Computed values

Boltzmann equation in r²SCAN+U predicts that NiV<sub>2</sub>O<sub>6</sub> (C2/c) (remark: without scattering by spins) has a κ<sub>lat</sub> anisotropy ratio (max/min) at 300 K from BTE calculations using r2SCAN with a Hubbard U correction of 1.82, a r2SCAN+U BTE phonon thermal conductivity κ<sub>ph</sub> in the direction of poorest heat conduction at 300 K of 2.50 W m-1 K-1, an orientation-averaged phonon thermal conductivity at T = 300 K from r²SCAN+U Boltzmann transport calculations of 3.37 W m-1 K-1 and an average κ<sub>lat</sub> (r2SCAN+U, 300 K, grain size 20 nm) of 2.2 W m-1 K-1. Boltzmann equation in r²SCAN+U predicts that MgVSiO<sub>4</sub> (P4<sub>1</sub>22) (remark: without scattering by spins) has a κ<sub>lat</sub> anisotropy ratio (max/min) at 300 K from BTE calculations using r2SCAN with a Hubbard U correction of 1.01, a r2SCAN+U BTE phonon thermal conductivity κ<sub>ph</sub> in the direction of poorest heat conduction at 300 K of 24.53 W m-1 K-1 and an average lattice thermal conductivity at 300 K (r2SCAN+U) of 24.6 W m-1 K-1. Boltzmann equation in r²SCAN+U predicts that NiTaO<sub>4</sub> (I4<sub>1</sub>md) (remark: without scattering by spins) has a κ<sub>lat</sub> anisotropy ratio (max/min) at 300 K from BTE calculations using r2SCAN with a Hubbard U correction of 1.30, a r2SCAN+U BTE phonon thermal conductivity κ<sub>ph</sub> in the direction of poorest heat conduction at 300 K of 7.71 W m-1 K-1 and an average lattice thermal conductivity at 300 K (r2SCAN+U) of 8.50 W m-1 K-1. Boltzmann equation in r²SCAN+U predicts that CaFeF<sub>5</sub> (P2<sub>1</sub>/c) (remark: without scattering by spins) has a κ<sub>lat</sub> anisotropy ratio (max/min) at 300 K from BTE calculations using r2SCAN with a Hubbard U correction of 1.18, a r2SCAN+U BTE phonon thermal conductivity κ<sub>ph</sub> in the direction of poorest heat conduction at 300 K of 1.62 W m-1 K-1 and an average lattice thermal conductivity at 300 K (r2SCAN+U) of 1.80 W m-1 K-1. Boltzmann equation in r²SCAN+U predicts that NiRhTeO<sub>6</sub> (P4<sub>2</sub>nm) (remark: without scattering by spins) has a κ<sub>lat</sub> anisotropy ratio (max/min) at 300 K from BTE calculations using r2SCAN with a Hubbard U correction of 1.38, a r2SCAN+U BTE phonon thermal conductivity κ<sub>ph</sub> in the direction of poorest heat conduction at 300 K of 25.46 W m-1 K-1 and an average lattice thermal conductivity at 300 K (r2SCAN+U) of 28.7 W m-1 K-1. Boltzmann equation in r²SCAN+U gives MgNiO<sub>2</sub> (Imma) (remark: without scattering by spins) a κ<sub>lat</sub> anisotropy ratio (max/min) at 300 K from BTE calculations using r2SCAN with a Hubbard U correction of 1.08, a r2SCAN+U BTE phonon thermal conductivity κ<sub>ph</sub> in the direction of poorest heat conduction at 300 K of 35.48 W m-1 K-1, an orientation-averaged phonon thermal conductivity at T = 300 K from r²SCAN+U Boltzmann transport calculations of 37.43 W m-1 K-1 and an average κ<sub>lat</sub> (r2SCAN+U, 300 K, grain size 20 nm) of 7.1 W m-1 K-1. Boltzmann equation in r²SCAN+U gives Sr<sub>6</sub>YFe(BO<sub>3</sub>)<sub>6</sub> (R-3) (remark: without scattering by spins) a κ<sub>lat</sub> anisotropy ratio (max/min) at 300 K from BTE calculations using r2SCAN with a Hubbard U correction of 1.14, a lattice thermal conductivity along the least conductive direction at 300 K (r2SCAN+U) of 1.90 W m-1 K-1 and an orientation-averaged phonon thermal conductivity at T = 300 K from r²SCAN+U Boltzmann transport calculations of 1.94 W m-1 K-1. Boltzmann equation in r²SCAN+U predicts that double perovskite Ca<sub>2</sub>CoTeO<sub>6</sub> (remark: without scattering by spins) has a κ<sub>lat</sub> anisotropy ratio (max/min) at 300 K from BTE calculations using r2SCAN with a Hubbard U correction of 1.17, a r2SCAN+U BTE phonon thermal conductivity κ<sub>ph</sub> in the direction of poorest heat conduction at 300 K of 4.81 W m-1 K-1 and an average lattice thermal conductivity at 300 K (r2SCAN+U) of 5.10 W m-1 K-1. Boltzmann equation in r²SCAN+U predicts that FeB4O7 (Cmcm) (remark: without scattering by spins) has a κ<sub>lat</sub> anisotropy ratio (max/min) at 300 K from BTE calculations using r2SCAN with a Hubbard U correction of 1.36, a r2SCAN+U BTE phonon thermal conductivity κ<sub>ph</sub> in the direction of poorest heat conduction at 300 K of 9.49 W m-1 K-1 and an average lattice thermal conductivity at 300 K (r2SCAN+U) of 10.9 W m-1 K-1. Boltzmann equation in r²SCAN+U predicts that Mg<sub>3</sub>VO<sub>4</sub> (P2/c) (remark: without scattering by spins) has a κ<sub>lat</sub> anisotropy ratio (max/min) at 300 K from BTE calculations using r2SCAN with a Hubbard U correction of 1.32, a r2SCAN+U BTE phonon thermal conductivity κ<sub>ph</sub> in the direction of poorest heat conduction at 300 K of 20.84 W m-1 K-1 and an average lattice thermal conductivity at 300 K (r2SCAN+U) of 24.2 W m-1 K-1. Boltzmann equation in r²SCAN+U gives Cu3MoO6 (P1) (remark: without scattering by spins) a κ<sub>lat</sub> anisotropy ratio (max/min) at 300 K from BTE calculations using r2SCAN with a Hubbard U correction of 3.47, a r2SCAN+U BTE phonon thermal conductivity κ<sub>ph</sub> in the direction of poorest heat conduction at 300 K of 1.15 W m-1 K-1 and an orientation-averaged phonon thermal conductivity at T = 300 K from r²SCAN+U Boltzmann transport calculations of 2.69 W m-1 K-1. Boltzmann equation in r²SCAN+U gives MoBO₃ (Cmcm) (remark: without scattering by spins) a κ<sub>lat</sub> anisotropy ratio (max/min) at 300 K from BTE calculations using r2SCAN with a Hubbard U correction of 1.16, a r2SCAN+U BTE phonon thermal conductivity κ<sub>ph</sub> in the direction of poorest heat conduction at 300 K of 27.82 W m-1 K-1 and an average lattice thermal conductivity at 300 K (r2SCAN+U) of 30.8 W m-1 K-1.